DFT results

Task: estimate the transition-state theory with Eckart tunneling on r2SCAN-D4//ωB97X-D3(BJ) result for the gas-phase abstraction Ru(cymene)(chd) + H → Ru(cyclo[C(CH(CH3)2)CHCHC(CH2)CHCH])(chd) + H2 (chd: 1,3-cyclohexadiene, cymene: p-cymene) (remark: not checked against measurements).
Answer: common logarithm of the high-pressure limiting rate coefficient in cm³ molecule⁻¹ s⁻¹ at 100 °C -10.1, common logarithm of the high-pressure limiting rate coefficient in cm³ molecule⁻¹ s⁻¹ at 200 °C -10.3, common logarithm of the high-pressure limiting rate coefficient in cm³ molecule⁻¹ s⁻¹ at 300 °C -10.3 and common logarithm of the high-pressure limiting rate coefficient in cm³ molecule⁻¹ s⁻¹ at 400 °C -10.4

Task: estimate the RPBE//rev-vdW-DF2 result for the dissociation of adsorbed CH3C(CH2)CH3 into adsorbed CH3C(CH2)CH2 and H on Cu(111) (remark: the reactant is unbound in this method, so this means little).
Answer: activation energy (Ea) relative to the adsorbed reactant state 1.34 eV

Q: What does transition-state theory on r2SCAN+rVV10 give for the reaction O-SiMe3* + ZrCl4 → O-ZrCl3* + SiMe3Cl (inhibitor's displacement; following O-H* + SiMe3(NMe2) → O-SiMe3* + HNMe2; the grafted Si is bonded to one O of the surface) on OH-terminated α-cristobalite SiO2(101), 4.9 single SiOH/nm² (1.63 nm² cell) (remark: not checked against measurements; a higher saddle may lie on the way)?
A: The log10[k(400 °C)/s⁻¹], starting from the adsorbed state is -2.5.

Q: What does optB88-vdW//rev-vdW-DF2 give for cyclo[CH2CH2CH2CH2CH]* → cyclo[CH2CH2CH2CHCH]* + H* on Ru(10-15) (remark: not checked against measurements)?
A: The reaction energy relative to isolated adsorbed species, without coadsorbate interactions is -0.52 eV.